crystal  space group  case  method  remark  result
tetragonal NiPdCaP2  I-4m2  -  DFT (PBEsol)  -  lowest Γ-point phonon frequency excluding acoustic modes (imaginary reported as negative) 113.3 1/cm
hexagonal LiKS  P63/mmc  Bi_S, 1-in-8 replacement  WC  doubtful: the moment doesn't fit the electron count, so bands are partly filled on this k-mesh  calculated largest spacing between adjacent energy levels near the Fermi level 1.199 eV; calculated E_LUMO − E_HOMO 0.000 eV